At the r²SCAN on r²SCAN+rVV10 geometries level, reacted Si(OEt)4 (split into C6H15O3Si (on Ir and O) and C2H5O (on Ir)) on Ir(111), with a quarter layer of O in fcc hollows (2×2) (coverage 0.98 per nm²) (remark: other products may be lower) shows a work function with the adsorbate of 4.47 eV.